Calculated properties

formula  symmetry  theory  enthalpy of formation [eV per atom]  experiment
Ca23MgTi4O32  Cmmm  r2SCANh  -3.3  -
Ga3IrCa  Pm-3m  r²SCAN  -0.6  -
rock-salt InN  Fm-3m  r2SCANh  0.1  InN (P63mc): formation enthalpy -4.8 kcal/mol (298 K)
Sr2Sb2S5  Pca21  r2SCAN+rVV10  -1.2  -
Zr4YN  C2/c  r²SCAN  -0.6  -
Sc3LaTe6  P21/m  HSE  -1.5  -
rhombohedral CeBaO3  -  r2SCAN+rVV10  -3.5  CeBaO3 (perovskite, Pnma): formation enthalpy -1688.6 kJ/mol (powder, 298 K, solution calorimetry)
Rh2NaSb  Fm-3m  r2SCAN+rVV10  -0.3  -
ZnCd2Hg2Te5  I-4m2  HSE06+D3  -0.4  -
SnTi3O8  Cmmm  r²SCAN  -2.9  -
GdCa2O3  P-3m1  HSE  -2.9  -
Cu2PdTe6  P21/c  r2SCAN+rVV10  -0.1  -